DFT results

BaSr2Zr3O9 (space group P-3m1) by rigid-ion Morse (force field) → incompressibility 181 GPa
AgCuAl (space group No. 156) by EAM (force field) → incompressibility 120 GPa
germanium monoselenide, sheet, ε_biax = +3% in plane by PBEsol → average nearest-neighbour interatomic distance 2.498 angstrom, z_max − z_min of the atomic positions 2.582 angstrom, shortest bond length from Ge to its first coordination sphere 2.498 angstrom, longest Ge bond length in the first coordination shell 2.684 angstrom
vanadium ditelluride, sheet by WC → spin polarization near the Fermi level -20.23 %